Calculated properties

Crystal, Symmetry, Case, Method, Result
Ga2S2Te, R3m, on the lattice of Sb2S2Te, rev-vdW-DF2, electronic DOS in a window of about ±0.2 eV centered on the Fermi energy 0.413 states/eV per atom
ordered Sn0.5Ge1.5C, "P3m1, no. 156", at 5 GPa, r2SCAN+SOC, electronic DOS in a window of about ±0.2 eV centered on the Fermi energy 0.127 states/eV per atom
CuCdSb2, "Amm2, no. 38", same cell size and shape as AuCuSb2, DFT-LDA, electronic DOS in a window of about ±0.2 eV centered on the Fermi energy 0.325 states/eV per atom; mean carrier speed at the Fermi energy 10.35 10⁵ m/s
In2AlMgSr2, "Cm, no. 8", under uniaxial strain of +2.25% in the [010] direction, DFT (PBEsol), electronic DOS in a window of about ±0.2 eV centered on the Fermi energy 0.429 states/eV per atom; energy relative to the unstrained structure 2.881 meV atom⁻¹; uniaxial stress σ (positive in tension) 1.425 GPa
HfNb2VN4, P3m1, -, DFT-LDA, electronic DOS in a window of about ±0.2 eV centered on the Fermi energy 0.249 states/eV per atom
Sc3P2Se, "Immm, no. 71", same cell size and shape as Sc3As2Se, AM05, electronic DOS in a window of about ±0.2 eV centered on the Fermi energy 0.316 states/eV per atom
LiPd2Sn, Fm-3m, on the lattice of ZrPd2Sn, DFT-LDA, electronic DOS in a window of about ±0.2 eV centered on the Fermi energy 0.445 states/eV per atom; mean carrier speed at the Fermi energy 7.988 10⁵ m/s
V2Ta2CN, "P3m1, no. 156", same cell size and shape as Ta2Nb2CN, WC, electronic DOS in a window of about ±0.2 eV centered on the Fermi energy 0.551 states/eV per atom
V6SiAs, Pm-3, -, DFT (PBEsol), electronic DOS in a window of about ±0.2 eV centered on the Fermi energy 1.193 states/eV per atom; G_Hill 96.82 GPa; isotropic Young's modulus in the Voigt–Reuss–Hill (VRH) scheme 251.7 GPa; elastic modulus C11 342.7 GPa; elastic modulus C12 143.2 GPa; elastic modulus C44 94.91 GPa
Mo7Ta, "I4/mmm, no. 139", -, MS-PBEl, electronic DOS in a window of about ±0.2 eV centered on the Fermi energy 0.520 states/eV per atom
Al3Fe4, "I4/mmm, no. 139", under uniaxial strain of +3% in the [001] direction, v2-sregTM, electronic DOS in a window of about ±0.2 eV centered on the Fermi energy 0.504 states/eV per atom; electron spin polarization in an energy window around E_F -8.67 %; highest spin moment of any atom 2.400 μ_B
Ru3Cr, "Pm-3m, no. 221", -, DFT (r2SCAN), electronic DOS in a window of about ±0.2 eV centered on the Fermi energy 0.991 states/eV per atom; mean carrier speed at the Fermi energy 4.713 10⁵ m/s